First-principles data

Within r2SCAN+rVV10, tetragonal (P42/nmc) Hf0.5Zr0.5O2 with Mn on 6.25% of the cation sites and compensating vacancies on 3.12% of the O sites (stress-free, one quasi-random Hf15Zr15Mn2O62 cell) is found to have an effective coordination number of manganese of 5.2, a mean bond length around Mn of 2.129 Å, an effective coordination number of hafnium of 6.5, a mean bond length around Hf of 2.130 Å, an effective coordination number of zirconium of 6.8 and a mean bond length around Zr of 2.157 Å.

antipolar orthorhombic Pbca Hf₀.₅Zr₀.₅O₂ with a manganese cation fraction of 9.38% and a compensating oxygen-vacancy concentration of 4.69% of O sites (unstressed, disorder represented by a single Zr₁₅Hf₁₄Mn₃O₆₁ quasirandom cell) was studied in r2SCAN+rVV10, where its effective coordination number of manganese equals 5.4, its mean bond length around Mn equals 2.161 Å, its effective coordination number of hafnium equals 6.6, its mean bond length around Hf equals 2.121 Å, its effective coordination number of zirconium equals 6.6 and its mean bond length around Zr equals 2.144 Å.